Computed values

splitting of COOH* into co-products CO* and OH* on the (110) face of molybdenum
functional: RPBE//rev-vdW-DF2
activation energy from the adsorbed reactant: 0.38 eV

reaction Ru(EtCp)(dmpd)* → Ru(CH3C(CH)CHC(CH2)CH3)(EtCp)* + H* on Ru(0001), dmpd: 2,4-dimethylpentadienyl
functional: r²SCAN+rVV10//rev-vdW-DF2
remark: the same calculation in rev-vdW-DF2 missed its lab check; an adsorbed state has a lower form, perhaps behind a barrier
activation energy from the adsorbed reactant: 0.36 eV